Simulation summary

[PBE0-D3(BJ)] gas-phase reaction ScMe3 + H2O → ScMe2(OH) + CH4 (remark: not checked against measurements; the reactants first form a complex; the barrier from the reactants' complex may be much higher): ΔH^‡ at 298 K for one step, referenced to isolated reactants = -98.0 kJ/mol, entropy of activation at 298 K and 1 bar (elementary step, from separated reactants) = -156 J/(mol K)
[HSE06 (relaxed in HSE06)] Cl_O in amorphous In-Ga-Zn-O (In:Ga:Zn = 2:1:1), O site, original bond lengths 1.94 Å (Zn) and 2.12, 2.14, 2.19 Å (In), Fermi energy at the CBM, relative to ½Cl2 and ½O2 (remark: a learned potential made the glass; not checked against measurements; one site in one model; includes a lasting rearrangement of the glass): defect formation energy, q = -1 = 2.93 eV
[r2SCAN+rVV10] free-standing (101) slab of polar orthorhombic (Pca21) HfO2 with 8 cation layers, polar c axis, -3% in-plane biaxial strain, unpassivated, face labels refer to the polarization before relaxation (remark: not checked against measurements; the film left that phase as it relaxed, and what it became depends on the search): average nearest-neighbour bond length in cation plane 7 starting from the polarisation's positive face = 2.099 angstrom, average nearest-neighbour bond length in cation plane 8 starting from the polarisation's positive face = 2.051 angstrom
[scalar-relativistic MP2] isolated neutral F–V diatomic system, lowest-energy electronic solution found, vs. two non-interacting atoms (remark: not checked against measurements): interatomic potential energy U(r) at r = 0.125 Å = 10249.5 eV, interatomic potential energy U(r) at r = 0.15 Å = 7468.3 eV, interatomic potential energy U(r) at r = 0.25 Å = 2659.7 eV, interatomic potential energy U(r) at r = 0.3 Å = 1765.8 eV, interatomic potential energy U(r) at r = 0.35 Å = 1239.3 eV, interatomic potential energy U(r) at r = 0.4 Å = 897.1 eV
[rev-vdW-DF2] P_Si in PtSi(011) (Si termination, depth 5.1 Å), shortest axis b, longest axis c: z(P) − z(top atoms of clean surface) = -5.03 angstrom, off-site displacement of P = 0.02 angstrom, distance between P and the closest Pt atom = 2.43 angstrom, distance between P and the closest Si atom = 2.93 angstrom, partial charge on P from Bader analysis = 0.14 e, largest atomic displacement in the host lattice = 0.05 angstrom
[r2SCAN+rVV10] V single atom on suspended monolayer h-BN containing a four-atom vacancy cluster (N + 3 nearest neighbours), adatom binding site, substrate supercell of 68 atoms: highest occupied level relative to vacuum on the atom side = -5.92 eV, LUMO energy referenced to vacuum at the atom-bearing face = -5.26 eV
[rev-vdW-DF2] CH3N(C)CH3* → CH3N(C)CH2* + H* on Cu(111): C–H distance in the transition state, breaking bond = 2.01 angstrom, ν_imag of the transition state (magnitude, slab frozen) = 516 cm⁻¹, q_Bader(ads) at the TS = -0.49 e, ZPE(TS) − ZPE(reactant state) = -0.20 eV
[r2SCAN+rVV10] a-Si3N4 slab terminated by NH2 (4.3 nm⁻²) and NH (4.3 nm⁻²), reaction N-H* + AlHMe2 → N-AlMe2* + H2 (AlHMe2 = hydridodimethylaluminium), supercell area of 1.16 nm² (remark: this method missed its lab check on barriers; a higher saddle may lie on the way; its edge-sharing tetrahedra may be unusually reactive; one patch of a glass that a learned potential made; the slab has a lower form): barrier height measured from the adsorbed state = 0.72 eV, saddle-point energy relative to the isolated reactants = -1.15 eV
[r2SCAN+rVV10] TiO2:Ca,Ta (rutile, 1 Ca_Ti + 2 Ta_Ti in 8 f.u.), lowest-energy configuration found, relaxed to zero stress, space group Cm (remark: not checked against measurements): O character of the VBM = 0.99, titanium character of the conduction-band-edge states = 0.88, tantalum character of the conduction-band-edge states = 0.07, oxygen character of the conduction-band-edge states = 0.05
[DFT-LDA] polar Pca2₁ phase of ZrO2 with 6.25 cat.% Ba and compensating vacancies on 3.12% of O sites, stress-free, one Zr30Ba2O62 SQS, most favourable unconstrained ferroelectric reversal path identified in a cell of 32 f.u. (remark: not checked against measurements): energy barrier for polarization reversal = 21.4 meV per formula unit
[ωB97M-V without VV10//ωB97X-D3(BJ)] gaseous TaMeCl, name: chloro(methyl)tantalum (remark: a ground state's spin is unsure): net dipole moment = 1.90 D
[r²SCAN] amorphous phase of InGaZnO4 (3 K/ps quench), Zn atom (bonded to 4 O; 2.46 Å from the defect) at interstitial H (charge -1; as a hydroxyl; nearest metals Zn at 2.3 Å, Zn at 2.5 Å, In at 2.6 Å, In at 2.6 Å and Ga at 3.0 Å) (remark: not checked against measurements; a learned potential made the glass; it may ionize in a larger cell; metals trap two of the electrons, and in HSE06 such forms are almost never as stable as charge +1; without the cell's charged background, about 0.2 eV higher per unit of positive charge; with the core hole its sign may differ): initial-state chemical shift of the Zn 1s binding energy from its mean in the defect-free film = -0.20 eV, initial-state Zn 1s core-level binding energy shift relative to the same atom in the defect-free structure = -0.12 eV
[r²SCAN] wurtzite GaN [P63mc], B on Ga's site next to F on N's site, charge +2: average Bader charge of 2 Ga atoms 3.9 Å from the defect center = 1.61 e, average Bader charge of 2 N atoms 4.2 Å from the defect center = -1.60 e
[PBE0-D3(BJ)//ωB97X-D3(BJ)] the gas-phase dissociative electron attachment e⁻ + ReO2(NMe2) → ReO2⁻ + NMe2 (remark: not checked against measurements): 0 K thermochemical threshold energy = 1.96 eV
[binary-encounter-Bethe (BEB) theory on Hartree-Fock orbitals with an ωB97M-V threshold] gaseous RuClBr2, name: dibromochlororuthenium (remark: not checked against measurements; Hartree-Fock's electronic state may differ from DFT's): total electron impact ionisation cross-section at 70 eV = 14.6 Å², total electron impact ionisation cross-section at 100 eV = 14.0 Å², total electron impact ionisation cross-section at 200 eV = 10.9 Å², total electron impact ionisation cross-section at 500 eV = 6.36 Å², total electron impact ionisation cross-section at 1000 eV = 3.84 Å²
[r2SCAN-D4//PBE0-D3(BJ)] gas-phase reaction BaCp2 + H2O → BaCp(OH) + CpH (remark: not checked against measurements): molar enthalpy of reaction, Δ_rH_m, at 298 K = 63.7 kJ/mol